When MgSnSb in Cm is calculated with r2SCAN+rVV10, the mean Bader basin volume (Mg) is 8.3 Å³, the mean Bader basin volume (Sn) is 34.3 Å³ and the mean Bader basin volume (Sb) is 53.1 Å³. We ran r2SCAN meta-GGA on Y₂CoPtAl₄ in Amm2 and found that its mean Bader basin volume (Y) is 16.0 Å³, its mean Bader basin volume (Co) is 28.2 Å³, its mean Bader basin volume (Pt) is 35.6 Å³ and its mean Bader basin volume (Al) is 13.0 Å³. We ran r2SCAN+rVV10 on C₁₆H₁₄Cl₂Mo₂N₆O₅ in P1̄ and found that its mean Bader basin volume (Mo) is 9.7 Å³, its mean Bader basin volume (C) is 10.6 Å³, its mean Bader basin volume (O) is 18.1 Å³, its mean Bader basin volume (N) is 12.4 Å³, its mean Bader basin volume (H) is 5.7 Å³ and its mean Bader basin volume (Cl) is 32.1 Å³. We ran r2SCAN+rVV10 on C₂₂H₃₀N₂O₁₂ in P1̄ and found that its mean Bader basin volume (C) is 8.9 Å³, its mean Bader basin volume (H) is 4.4 Å³, its mean Bader basin volume (O) is 17.0 Å³ and its mean Bader basin volume (N) is 8.7 Å³. When Zr₆RuZn in I4/mmm is calculated with r2SCAN meta-GGA, the mean Bader basin volume (Zr) is 19.6 Å³, the mean Bader basin volume (Ru) is 25.5 Å³ and the mean Bader basin volume (Zn) is 19.1 Å³. We ran r2SCAN meta-GGA on Ba₃TiNb₄O₁₅ in Pc and found that its mean Bader basin volume (Ba) is 22.5 Å³, its mean Bader basin volume (Ti) is 7.1 Å³, its mean Bader basin volume (Nb) is 9.1 Å³ and its mean Bader basin volume (O) is 13.9 Å³. When C₁₄H₁₀CdO₆ in P2/c is calculated with r2SCAN+rVV10, the mean Bader basin volume (Cd) is 15.1 Å³, the mean Bader basin volume (H) is 5.3 Å³, the mean Bader basin volume (C) is 9.8 Å³ and the mean Bader basin volume (O) is 16.3 Å³. When Zn3V9O16 in C2 is calculated with r2SCAN+U, the mean Bader basin volume (Zn) is 10.7 Å³, the mean Bader basin volume (V) is 8.1 Å³ and the mean Bader basin volume (O) is 12.1 Å³. We ran r2SCAN+rVV10 on CaSbS₂I in C2/m and found that its mean Bader basin volume (Ca) is 13.8 Å³, its mean Bader basin volume (Sb) is 23.0 Å³, its mean Bader basin volume (S) is 29.7 Å³ and its mean Bader basin volume (I) is 45.4 Å³. We ran r2SCAN meta-GGA on Sc3PtSn3 in C2/m and found that its mean Bader basin volume (Sc) is 12.7 Å³, its mean Bader basin volume (Pt) is 27.5 Å³ and its mean Bader basin volume (Sn) is 29.9 Å³. When Rb₅Te₃ in I4/m is calculated with r2SCAN+rVV10, the mean Bader basin volume (Rb) is 30.8 Å³ and the mean Bader basin volume (Te) is 60.0 Å³. We ran r2SCAN meta-GGA on LaScAu in P4/nmm and found that its mean Bader basin volume (La) is 27.6 Å³, its mean Bader basin volume (Sc) is 12.6 Å³ and its mean Bader basin volume (Au) is 39.4 Å³. We ran r2SCAN+rVV10 on C₈H₁₄Cl₂Cu₂N₄S₂ in P2₁/c and found that its mean Bader basin volume (Cu) is 13.6 Å³, its mean Bader basin volume (C) is 9.7 Å³, its mean Bader basin volume (N) is 14.9 Å³, its mean Bader basin volume (H) is 5.2 Å³, its mean Bader basin volume (S) is 27.1 Å³ and its mean Bader basin volume (Cl) is 31.5 Å³. When WPdPt₆ in P4/mmm is calculated with r2SCAN meta-GGA, the mean Bader basin volume (W) is 12.2 Å³, the mean Bader basin volume (Pd) is 14.1 Å³ and the mean Bader basin volume (Pt) is 15.9 Å³. When Th2CoSi2 in C2/m is calculated with r2SCAN meta-GGA, the mean Bader basin volume (Th) is 23.6 Å³, the mean Bader basin volume (Co) is 16.7 Å³ and the mean Bader basin volume (Si) is 21.1 Å³. When FrAg2AuS2 in C2/m is calculated with r2SCAN+rVV10, the mean Bader basin volume (Fr) is 41.0 Å³, the mean Bader basin volume (Ag) is 25.0 Å³, the mean Bader basin volume (Au) is 29.4 Å³ and the mean Bader basin volume (S) is 27.1 Å³. When Ca₃Zn₉In₂ in Immm is calculated with r2SCAN meta-GGA, the mean Bader basin volume (Ca) is 14.2 Å³, the mean Bader basin volume (Zn) is 20.1 Å³ and the mean Bader basin volume (In) is 24.4 Å³. When Mg₃Ir₄Al in P4/mmm is calculated with r2SCAN meta-GGA, the mean Bader basin volume (Mg) is 4.7 Å³, the mean Bader basin volume (Ir) is 24.1 Å³ and the mean Bader basin volume (Al) is 4.3 Å³. When Rb5Br2Cl3 in C2/m is calculated with r2SCAN+rVV10, the mean Bader basin volume (Rb) is 29.3 Å³, the mean Bader basin volume (Br) is 49.4 Å³ and the mean Bader basin volume (Cl) is 39.6 Å³. We ran r2SCAN+rVV10 on Y₄BiAs₂Se in P2/m and found that its mean Bader basin volume (Y) is 16.1 Å³, its mean Bader basin volume (Bi) is 40.6 Å³, its mean Bader basin volume (As) is 34.1 Å³ and its mean Bader basin volume (Se) is 33.9 Å³. When HfNb₂Ge₂ in P4/mbm is calculated with r2SCAN meta-GGA, the mean Bader basin volume (Hf) is 15.6 Å³, the mean Bader basin volume (Nb) is 16.5 Å³ and the mean Bader basin volume (Ge) is 18.8 Å³. We ran r2SCAN meta-GGA on Sr₂Ag₃Al in Cm and found that its mean Bader basin volume (Sr) is 20.5 Å³, its mean Bader basin volume (Ag) is 29.9 Å³ and its mean Bader basin volume (Al) is 21.4 Å³. We ran r2SCAN+rVV10 on LiAgYCl₅ in C2/c and found that its mean Bader basin volume (Li) is 3.7 Å³, its mean Bader basin volume (Ag) is 21.9 Å³, its mean Bader basin volume (Y) is 13.8 Å³ and its mean Bader basin volume (Cl) is 31.9 Å³. When C₄H₉NO₄S in Pc is calculated with r2SCAN+rVV10, the mean Bader basin volume (C) is 6.9 Å³, the mean Bader basin volume (H) is 4.2 Å³, the mean Bader basin volume (O) is 16.3 Å³, the mean Bader basin volume (N) is 14.9 Å³ and the mean Bader basin volume (S) is 23.5 Å³. When CrTi₄Te₈ in C2/m is calculated with r2SCAN+rVV10, the mean Bader basin volume (Cr) is 12.8 Å³, the mean Bader basin volume (Ti) is 11.3 Å³ and the mean Bader basin volume (Te) is 34.9 Å³. We ran r2SCAN meta-GGA on MgZr₃N in Cmcm and found that its mean Bader basin volume (Mg) is 8.9 Å³, its mean Bader basin volume (Zr) is 23.7 Å³ and its mean Bader basin volume (N) is 13.5 Å³. When La2Au5Al5 in Pmmm is calculated with r2SCAN meta-GGA, the mean Bader basin volume (La) is 22.0 Å³, the mean Bader basin volume (Au) is 26.1 Å³ and the mean Bader basin volume (Al) is 12.6 Å³. We ran r2SCAN+rVV10 on MnNbS4 in C2/m and found that its mean Bader basin volume (Mn) is 9.4 Å³, its mean Bader basin volume (Nb) is 11.9 Å³ and its mean Bader basin volume (S) is 23.8 Å³. When Ag₆GaAl in P4/mmm is calculated with r2SCAN meta-GGA, the mean Bader basin volume (Ag) is 17.8 Å³, the mean Bader basin volume (Ga) is 15.7 Å³ and the mean Bader basin volume (Al) is 11.9 Å³. When ScZnSb2 in Cm is calculated with r2SCAN meta-GGA, the mean Bader basin volume (Sc) is 12.0 Å³, the mean Bader basin volume (Zn) is 16.8 Å³ and the mean Bader basin volume (Sb) is 30.7 Å³. When Al4SnS7 in Pc is calculated with r2SCAN meta-GGA, the mean Bader basin volume (Al) is 5.2 Å³, the mean Bader basin volume (Sn) is 30.1 Å³ and the mean Bader basin volume (S) is 32.7 Å³. When Fe₂PtCu in I4/mmm is calculated with r2SCAN meta-GGA, the mean Bader basin volume (Fe) is 10.8 Å³, the mean Bader basin volume (Pt) is 18.7 Å³ and the mean Bader basin volume (Cu) is 11.3 Å³.